Computed values

| Compound | System | Theory | Remark | F 1s BE (vs. E$_{F}$, one-point calibration to experiment) [eV] |
|---|---|---|---|---|
| p(2×2)-O/Ir(111) (0.25 ML, fcc hollow) | F atom (bonded to S; F-S 1.65 Å; one of 2 alike) of intact adsorbed SF4, at a coverage of 0.98/nm² | PBEsol ΔSCF on r2SCAN+rVV10 geometries | its lab check passed, but had no case like this; at best metastable, as a reacted form is lower | 684.79 |